Formula  Space group  System  Functional  Calculated electronic band gap [eV]  expt.
hexagonal diamond elemental silicon  P6_3/mmc  -  SCC-DFTB (tight binding)  1.26  optical gap = 1.2 eV (4H, single crystal)
SrAgZnGa  R3m  on the lattice of SrPdZnGa  HISS  0.00  -
Sb3AlN3P  P3m1  -  HSE12  0.00  -
monoclinic gallium sesquioxide  -  +1% uniaxial strain along [010]  PBE0  4.86  unstrained Ga2O3 (β, C2/m): band gap = 4.6 eV
Ca2VI6  P-31m  -  DFT-LDA  1.00  -
Mg2Cd2SeS3  P1  -  PBEsol+D3(BJ)  1.55  -
Ga4AlPAs4  R3m  -2.25% biaxial strain in the (0001) plane, other dimensions held  GGA-PBEsol  0.95  -
TaPt  Cmcm  +1.5% biaxial strain in the (010) plane  r2SCAN+SOC  0.00  unstrained TaPt (phase not stated): band gap = 0 eV (a metal, no gap)
BeZnTe2  R3m  -  WC  1.72  -
Y3Au2In  P4/mmm  -  SOGGA  0.00  -
GaAl2B2Sb5  R3m  -  HSE  0.24  -
Al6N2P3As  P3m1  -  revPBE0  0.99  -